DFT results

formula	space group	system	theory	remark	result	expt.
AgTa2F12 (silver tantalum fluoride)	#2	-	r²SCAN+rVV10	the magnetic order is undecided	magnetization M 0.07 μB/atom	-
Mn2Ga3 intermetallic	#164	(02-21) surface	r2SCAN meta-GGA	-	work function φ 4.19 eV	-
chalcopyrite SnCdP2	-	-	HSE06 hybrid DFT	-	calculated bandgap 1.20 eV	band gap = 1.17 eV (chalcopyrite, 298 K, direct)
Pu3Co intermetallic	#63	-	r2SCAN meta-GGA	-	crystallographic density Dx 13.97 g/cm³; E_compound − E_competing phases -1 meV/atom; cohesive energy per atom 3.64 eV/atom; density of states at the Fermi level 1.79 per eV per atom	density = 14.76 g/cm³ (orthorhombic, X-ray density)
Sr2Na4SiP4	#9	(010) surface	r2SCAN meta-GGA	-	specific surface energy 0.55 J m-2	-
CsDyO2 (cesium dysprosium oxide)	#194	(0001) surface	r²SCAN+rVV10	-	specific surface energy 0.52 J m-2	-
Mg2ZnTe3	Cmc21	-	the Wannier-Mott model (on r²SCAN's masses and permittivity)	by the Wannier-Mott model	calculated exciton binding energy Eb accounted for in the optical band gap 0.05 eV	-
ThOs2B2	Fddd	-	r2SCAN meta-GGA	-	bulk modulus B 223 GPa	-
MoRu2 intermetallic	#63	-	r2SCAN meta-GGA	-	V/N 14.2 Å^3/atom	-
TiCoBi intermetallic	#216	-	the RPA on a second structure type (on r²SCAN's orbitals)	-	RPA relative energy of the PbFCl-type structure 228 meV/atom; unsigned energy difference vs. the PbFCl-type structure (RPA) 228 meV/atom	-
fluorite-type LaH2	#225	-	the relaxation of a second structure type (r²SCAN)	-	change in DFT band gap on going to the rutile structure 0.00 eV; relative change in volume on going to the rutile phase 11.2 %	-
SiC2N4	#224	-	derived from r²SCAN and from AFQMC on cohesion (with the RPA's size correction)	-	E_coh/V (AFQMC) 0.2727 eV/Å³	-